r2SCAN meta-GGA predicts that the (100) surface of BaMnCoP2 in I-4m2 (7.6 Å film) (remark: doubtful) has a mean nearest-neighbour (NN) spacing of 2.416 angstrom, a slab thickness between the outermost nuclei of 6.553 angstrom and a shortest interatomic contact of 2.129 angstrom.
PBEsol+U gives a (110)-oriented surface of CuAsO4 in I41md (9.0 Å thin film) an electron affinity (EA) of 7.6 eV.